Calculated properties

Ag2SiTe2Se (space group Cmc21)
functional: r2SCAN+rVV10
energy separation between the two highest valence bands: 0.20 eV

NaCaBr₂Cl (space group Cmcm)
functional: r2SCAN+rVV10
energy separation between the two highest valence bands: 0.17 eV

RbZnScSe₃ (rubidium zinc scandium selenide) (space group Cmcm)
functional: r2SCAN+rVV10
energy separation between the two highest valence bands: 0.05 eV

KSbO₂ (space group C2/c)
functional: r²SCAN
energy separation between the two highest valence bands: 0.95 eV

Cs₂LiScCl₆ (cesium lithium scandium chloride) (space group R-3m)
functional: r2SCAN+rVV10
energy separation between the two highest valence bands: 0.04 eV

Ca₆Si₂O (space group Fm-3m)
functional: r²SCAN
energy separation between the two highest valence bands: 0.00 eV

Sr2SnS4 (space group Pnma)
functional: r2SCAN+rVV10
energy separation between the two highest valence bands: 0.00 eV

Cs₄HgSb₂ (cesium mercury antimonide) (space group R-3m)
functional: r2SCAN+rVV10
energy separation between the two highest valence bands: 0.23 eV